r2SCAN+rVV10 gives an isolated slab with 6 metal-atom layers built from bulk P42/nmc Hf0.5Zr0.5O2 in the (001) orientation (indexed on a 3.6 × 3.6 × 5.2 Å cell, Hf and Zr in alternate planes, with 1 × (3 O replaced by 2 N) on each face per 26 Å² cell) (remark: not checked against measurements) an energy of the crystal that it was cut from relative to the bulk monoclinic (P21/c) phase of 94.5 meV per cation.
r2SCAN on r2SCAN+rVV10 geometries predicts that a freestanding polar orthorhombic (Pmn2_1) HfO2 (110) slab with 5 cation layers (bare slab, lateral cell dimensions optimized, areas based on the original cut, indices in the 3.4 × 5.1 × 3.8 Å basis) (remark: not checked against measurements) has an energy of the crystal that it was cut from relative to the bulk monoclinic (P21/c) phase of 125.0 meV per cation.
PBEsol on r2SCAN+rVV10 geometries gives an isolated slab with 5 metal-atom layers built from bulk ferroelectric Pca21 ZrO2 in the (111) orientation (polar c axis, coverage of 5 H2O per 46 Å² on each face) (remark: not checked against measurements) an energy of the crystal that it was cut from relative to the bulk monoclinic (P21/c) phase of 52.3 meV per cation.